We ran r2SCAN+U+V (U and V by linear response) on CsCuF3 (#140) (element: Cu) and found that its largest moment of an atom by r2SCAN+U+V is 0.79 μB.
We ran r2SCAN on Na2O8TeTi2 (#12) and found that its magnetic moment is 0.0 μB/atom.